monoclinic Ba2Pt2Ga2SnPbGe2 (space group C2, No. 5); r²SCAN; D_calc: 8.847 g/cm^3; average nearest-neighbor distance ⟨dNN⟩: 2.734 angstrom; a-axis length: 6.691 angstrom; b-axis length: 10.63 angstrom; c lattice constant: 6.733 angstrom; lattice parameter β (conventional cell): 90.67 degrees
Sb4S2SeTe3 (space group Cm), sheet, 1 layer; DFT-LDA; calculated band gap: 0.8 eV
tetragonal BaNb7O9 (space group P4/mmm, No. 123), Cd-for-Nb substitution (CdNb) (site 1 of 3), 1 in 14; HSE; energy of substitution: 3.1 eV
Sr3Ca4, (101) film, about 9 Å thick ({710} on the underlying cubic axes), with Y for the outermost Ca; GGA-PBEsol; calculated band gap: 0.0 eV
monoclinic Li2ScMnS4 (space group P2/m, No. 10); GGA-PBEsol; density of states within about 0.4 eV of the Fermi energy: 0.262 states/eV per atom; degree of spin polarisation around EF: 61.59 %; maximum atom-resolved spin moment: 3.613 μ_B
hexagonal SrGa5 (space group P6/mmm, No. 191); vdW-DF2 (remark: doubtful: it includes the strain energy of another functional's geometry); formation energy from the elements: -0.1 eV per atom
Pd7BiAs2 (space group Fmmm); MS-B86bl; density of states within about 0.4 eV of the Fermi energy: 0.445 states/eV per atom
tetragonal Tl2MnCl2Br4(101) slab (space group I4/mmm, No. 139), 5.7 Å film; HISS; electron affinity χ: 6.2 eV
ordered W0.8Mo0.2S1.2Te0.8, two-dimensional crystal; r²SCAN; a-axis length: 3.327 angstrom; b-axis length: 28.60 angstrom; thickness d from the bottommost to the topmost atom: 4.035 angstrom
rhombohedral AuBi2Sb (space group R-3m, No. 166); rMS-RPBEl; density of states within about 0.2 eV of the Fermi energy: 0.470 states/eV per atom; mean Fermi velocity ⟨vF⟩: 12.05 10⁵ m/s
Ti2In5 (space group P4/mbm), (100) surface, 14.9 Å film; HSE; density of states within about 0.2 eV of the Fermi energy: 0.603 states/eV per atom
TaPd2Cu (space group I4/mmm), neutral Cu-on-Pd antisite, 32-atom cell, from the pure elements; r²SCAN; ΔEf: 1.3 eV
rhombohedral Mg4Au3Bi (space group R-3m, No. 166), Pt-for-Au substitution (PtAu) (8-fold site), 8.33% Pt; r2SCAN+SOC; density of states within about 0.4 eV of the Fermi energy: 0.283 states/eV per atom
orthorhombic ordered SnS0.5Te0.5 (space group Pmc2_1, No. 26), Sb-for-Te substitution (SbTe), 1 in 8; MACE-MPA-0 (machine-learned potential) (remark: doubtful: it relaxed to a cell whose proportions differ from the given one's by over 8%); energy of substitution: 0.7 eV
orthorhombic Ag2CuAl4 (space group Imm2, No. 44), neutral Ag-site vacancy (VAg) (next to 2 Ag, 9 Al and 1 Cu), 35-atom cell; r2SCAN+D4; density of states within about 0.4 eV of the Fermi energy: 0.326 states/eV per atom
tetragonal K4Ru2OCl10 (space group I4/mmm, No. 139); GGA-PBEsol; a-axis length: 7.107 angstrom; c lattice constant: 16.88 angstrom [expt.: a = 7.1, c = 16.95 Å (tetragonal, single crystal, X-ray diffraction)]